* KFe3(CO3)4 [C2]: r2SCAN+U ΔE to next VB (same spin) 0.00 eV
* HgCrTeO6 [C2/c]: r2SCAN ΔE to next VB (same spin) 0.00 eV